DFT results

- TaZnAl (Amm2): r2SCAN, with independent particles film's extinction coefficient k at 365 nm 2.53, film's refractive index n at 365 nm 2.78
- rhombohedral Sc₈ZrN₆ (R3̄): r2SCAN, with independent particles film's extinction coefficient k at 365 nm 0.89, film's refractive index n at 365 nm 1.77
- orthorhombic WGe₂ (Pnma): r2SCAN, with independent particles film's extinction coefficient k at 365 nm 2.23, film's refractive index n at 365 nm 4.51
- orthorhombic NiRhB (Pnma): r2SCAN, with independent particles film's extinction coefficient k at 365 nm 2.38, film's refractive index n at 365 nm 2.72